Calculated properties

TASK on r2SCAN geometries predicts that Si-site-doped SiGe (F-43m) with 3.7×10²⁰ Be atoms per cm³ (1.56% of that sublattice) (ordered alloy phase, periodic dopants in the neutral charge state, undoped r2SCAN lattice vectors, spin-orbit effects omitted) (remark: the same calculation in HSE06 missed its lab check) has a theoretical hole-induced band gap change in the pristine host (jellium model, equal carrier density) of 0.018 eV, an optical mass m$_{opt}$ with the acceptors replaced by host atoms and jellium at the same hole count of 0.294 m0 and an unscreened Drude plasma frequency of the pure host with equivalent jellium-compensated hole doping of 1.85 eV.
HSE06 ΔSCF gives an O atom (bonded to 4 La at 2.27 to 2.55 Å; 4.4 Å from the defect's centre; 5.0 Å into the amorphous La2O3 from the interface) at an O vacancy (charge 0; 3.5 Å into the amorphous La2O3 from the interface) in a stack of amorphous La2O3 on amorphous HfO2 (remark: atoms' shifts narrowly missed their lab check; one small model of the interface; includes a wider rearrangement of the stack; atoms move off their sites; the atoms were relaxed in a higher electronic state) an O 1s binding energy shift relative to the average inside the defect-free amorphous La$_2$O$_3$ of -0.31 eV.
r2SCAN+rVV10 predicts that Pca2₁ Hf$_{0.5}$Zr$_{0.5}$O$_2$ ((011)-oriented film at -2% epitaxial strain, biaxial, one Hf$_{16}$Zr$_{16}$O$_{64}$ special quasirandom structure, uniform switching through the t-phase) (remark: not checked against measurements) has an activation barrier for ferroelectric switching of 57.5 meV per formula unit, a P$_{sp}$ (half the switching charge along c) of 57.9 μC/cm2 and a spontaneous polarization along the film normal of 41.7 μC/cm2.
RPBE//rev-vdW-DF2 predicts that Rh(acac)(CO)2 adsorbed on Rh(111) precovered with 5.1 C2H5 per nm² (1.57 nm² cell, acac: acetylacetonate) (remark: the same calculation in rev-vdW-DF2 missed its lab check on clean surfaces) has a binding energy to the surface (negative if bound) of 1.46 eV and an adsorption energy relative to that on the clean surface (positive = destabilized) of 2.14 eV.
rev-vdW-DF2 gives an isolated Fe adatom on siloxane-terminated α-quartz SiO$_2$(0001) (remark: the same calculation in r2SCAN+rVV10 missed its lab check on barriers) a surface migration energy by the hopping mechanism, easiest direction of 0.066 eV and an adatom migration barrier for hopping in the second most favourable direction of 0.074 eV.
r2SCAN ΔSCF on r2SCAN+rVV10 geometries predicts that a Cl atom (in AlCl2; bonded to Al, and to Ta of the surface) of the adsorbed product of the step AlCl3 → AlCl2* + Cl* on bare Ta(110) (coverage 0.81 per nm²) (remark: not checked against measurements; the product may have lower forms) has a BE(Cl 2p3/2) + Φ(adsorbate-free surface) − BE(Cl 2p3/2, Cl bonded to Al in AlCl$_3$ gas) of -2.57 eV, a Cl 2p3/2 BE shift, initial-state part (adsorbate-free surface WF added, reference: Cl bonded to Al in gas-phase AlCl$_3$) of 0.62 eV and an electronic relaxation part of the work-function-corrected chlorine 2p3/2 XPS shift vs. Cl attached to Al in AlCl$_3$ vapour (Φ of the adsorbate-free surface added) of -3.19 eV.
PBEsol ΔSCF on r2SCAN geometries predicts that the vacancy-As pair (Va$_{Si}$–As$_{Si}$) in 4H-SiC (4H polytype, charge -3, on the Si site with 4 C at 1.88 to 1.89 Å and the Si site with 4 C at 1.89 to 1.90 Å, atom: As with 4 C at 1.82 to 1.96 Å, part of the defect) (remark: such values missed their lab check) has an As 3d binding energy minus that of arsenic substituting for silicon in charge state +1 of -1.91 eV.
LAK on r2SCAN geometries predicts that a Zn atom (bonded to 4 O; 3.25 Å from the defect) at an O vacancy holding one H (charge -1; as H on metal; the missing O was bonded to 1 In and 3 Zn; nearest metals In at 1.5 Å, Zn at 1.8 Å, Zn at 1.9 Å, Zn at 2.2 Å and In at 3.3 Å) in a-In-Zn-O (cation ratio In:Zn = 1:3) (remark: such values missed their lab check; a learned potential made the glass; it may ionize in a larger cell; metals trap two of the electrons, and in HSE06 such forms are almost never as stable as charge +1; the sign means little, as η is near 1) has a ⁶⁷Zn C_Q of -22.0 MHz.
harmonic transition-state theory on rev-vdW-DF2 predicts that the reaction Ru(chd)(CO)3* → Ru(chd)(CO)2* + CO* on Al-terminated RuAl(100) precovered with 22.3 Ru per nm² (1.61 nm² cell, chd: 1,3-cyclohexadiene) (remark: this method missed its lab check on clean surfaces' barriers; the surface itself rearranges; the layer rearranges into a higher form than its reference, and a lower one may exist; an adsorbate's ring lies on the surface, and has nearly left its metal; it may split as it lands; the barrier may be too high, as the path starts above the reactants' lowest state; the search may have missed a lower arrangement of the layer; may be too fast, as any rise to the separated fragments isn't counted) has a log10(k$_f$/s⁻¹) at 200 °C of 7.6, a log10(k$_f$/s⁻¹) at 300 °C of 8.6 and a log10(k$_f$/s⁻¹) at 400 °C of 9.3.
r2SCAN ΔSCF predicts that the Zn-S pair (Zn$_{Ga}$–S$_{As}$) in GaAs (charge 0, atom: S with 3 Ga at 2.44 Å and 1 Zn at 2.50 Å, part of the defect) (remark: such values missed their lab check, which had only other elements; one k-point can split like atoms by about 0.3 eV) has a S 2p binding energy minus that of sulfur substituting for arsenic in charge state +1 of -0.37 eV, a S 2p initial-state CLS vs. S_As (q = +1) of -0.44 eV and a final-state screening term in ΔE$_B$(S 2p) relative to S_As(q = +1) of 0.07 eV.
r²SCAN gives a Ga atom (neighbours O at 1.84, 1.99, 2.12 and 2.15 Å; H at 1.58 Å; nearest metal Ga at 2.94 Å; 1.58 Å from the defect) at an O vacancy holding one H (charge +1; as H on metal; the missing O was bonded to 3 Ga; nearest metals Ga at 1.9 Å, Ga at 2.3 Å, Ga at 2.7 Å, Ga at 2.9 Å and Ga at 2.9 Å) in a-In-Ga-O (cation ratio In:Ga = 1:2) (remark: not checked against measurements; a learned potential made the glass; without the cell's charged background, about 0.2 eV higher per unit of positive charge; with the core hole its sign may differ) a Ga 1s BE shift (initial state only) vs. mean Ga BE of the defect-free film of 0.07 eV and a change in the atom's initial-state Ga 1s binding energy on introducing the defect of -0.04 eV.
r²SCAN gives H_i defect in amorphous In-Sn oxide, cation ratio In:Sn = 5:1 (155-atom model no. 1) (remark: a learned potential made the glass; not checked against measurements) a ⟨E⟩ over all O sites minus E of the most stable configuration found, charge state +1 of 0.92 eV and a standard deviation of the energy over all O sites, charge +1 of 0.44 eV.
r2SCAN on HSE06 geometries predicts that Ga on Hf's site next to Ta on Hf's site in HfZrO4 [Pc] (polar orthorhombic phase, Hf and Zr in alternate (001) planes, charge +1, spin 1/2, about C1 symmetry, nucleus: Ga with 6 O at 1.97 to 2.05 Å, part of the defect, 2.02 Å from the atom with the most spin) (remark: a lower, rearranged state exists; the isotropic part lacks core polarization; in a test radical the isotropic part was over 25% off the all-electron value) has a Fermi contact term for ⁶⁹Ga of -83.8 MHz and an axial hyperfine coupling constant b of ⁶⁹Ga (with A∥ = a + 2b) of 0.87 MHz.
r²SCAN gives an additional Cl atom in a-Ta$_4$N$_5$ (single supercell, lowest-energy position, d(Ta) = 2.43, 2.57, 2.72, 3.11 Å) (remark: a most stable site has a host atom moved to another place, and a lower one may have been missed; a learned potential made the glass) a Bader charge on Cl of -0.69 e, an approximate partial atomic volume of chlorine of 17.0 Å³ and a largest displacement magnitude among host atoms (on N) of 2.91 Å.
GGA-PBEsol gives isolated Ni(ads) at step B (triangular microfacet) of Al(111) (remark: the adatom is metastable, as it's lower once it enters or rearranges the surface) an adatom energy at the step bottom relative to the terrace of -1.092 eV.
PBEsol on HSE06 geometries predicts that the Ge-Ge pair (Ge$_{Al}$–Ge$_{Al}$) in AlN (Q = -1, S = 1/2, point group ~Cs) (remark: this charge is never the stable one) has a total net spin on aluminum atoms of 0.16 electrons, a total net spin on germanium atoms of 0.34 electrons and a total net spin on nitrogen atoms of 0.50 electrons.
RPBE ΔSCF on r2SCAN+rVV10 geometries gives an O atom (bonded to C and Si, and to Ni of the surface) of intact adsorbed Si(OEt)4 on clean (010) face of orthorhombic NiSi (Pnma, shortest axis b) (adsorption density 0.44 nm⁻²) (remark: its lab check passed, but had no case like this; the thin slab distorts; the surface is metastable, as it has a lower form) an O 1s core-level binding energy relative to E$_F$ (calibrated against one experimental peak) of 533.31 eV.
PBEsol on r2SCAN geometries gives Be substituting for Pd in amorphous Pd$_{80}$Si$_{20}$ (average over sites) (remark: not checked against measurements; a learned potential made the glass; some hops differ from the host atom's; only 2 sites gave a value; sites were chosen for an easy hop of the host's atom) a solute–vacancy binding energy for an adjacent Pd vacancy (positive = attraction) of -0.10 eV.
r2SCAN + harmonic transition-state theory predicts that an O vacancy near the interface of monoclinic HfO$_2$(001) on amorphous SiO$_2$ (5.9 Å into the monoclinic HfO2 from interface 2, total charge +1, reaction: H in the O vacancy → the vacancy + H on a nearby anion) (remark: one path at one site in one model; only H's modes are counted, with one too many at the saddle; no tunnelling; not checked against measurements) has a ratio of forward rate constants for H and D, k$_f$(H)/k$_f$(D), at 125 °C of 0.4 and a ratio of forward rate constants for H and D, k$_f$(H)/k$_f$(D), at 400 °C of 0.6.
PBEsol on HSE06 geometries gives the vacancy-Na pair (Va$_{O}$–Na$_{Mg}$) in MgO (charge 0, spin 1/2, about C4v symmetry, nucleus: O with 5 Mg at 2.02 to 2.11 Å and 1 Na at 2.21 Å, 4.8 Å from the atom with the most spin, mean of 4 alike) a Fermi contact hyperfine coupling a$_{iso}$ of ¹⁷O of -9.17 MHz, a ¹⁷O anisotropic HFCC A$_{aniso}$ (A∥ = A$_{iso}$ + 2A_aniso) of -1.79 MHz, an eQV_zz/h at the ¹⁷O nucleus of 1.10 MHz and a spin-up minus spin-down electron count in the atom's Voronoi cell of 0.012 electrons.
TASK on r2SCAN+rVV10 geometries predicts that a shorted capacitor of polar (Pca21) Hf0.5Zr0.5O2 (001) between W(110) electrodes (8 cation planes thick, ordered alloy, bcc W strained to fit the film, abrupt single-domain model, polarization counted from cubic fluorite, with 1/2 F added for each outermost cation at its top interface, polarized toward the top interface) (remark: not checked against measurements) has an E$_⊥$ in the film (normal to the film plane, negative if opposing P) of 3.5 MV/cm.
PW6B95-D3(BJ)//ωB97X-D3(BJ) (ωB97X-V for some structures) predicts that an intermediate of the gas-phase insertion Ru(CH3)Cp(CO)2 + SiF2 → Ru(SiF2CH3)Cp(CO)2 (singlet, with both the old and the new bonds) (remark: not checked against measurements) has a H(298 K) − ΣH(free reactants, 298 K) of 30.9 kJ mol⁻¹.
ωB97M-V/SMD//B3LYP-D4 with no outer waters predicts that the aqueous [Zr(HPO$_4$)$_2$(OH)(H$_2$O)$_2$]⁻ ion (pentagonal bipyramidal, singlet, ligand bound by 4 phosphoryl O, protonated at phosphoryl O ×2; ligand, in any protonation state: phosphate) has a highest occupied MO energy of -10.473 eV, a LUMO level (possibly a diffuse orbital) of 0.626 eV, an implicit-solvent free energy of solvation of -409.6 kJ mol⁻¹ and a magnitude of the dipole moment with the center of mass as origin of 16.81 D.
LDA gives rock salt GaN with Be on 12.5% of the cation sites and Sn on 12.5% of the cation sites (stress-free, one quasi-random Ga36Be6Sn6N48 cell) (remark: not checked against measurements) an a-axis lattice constant of 4.245 Å.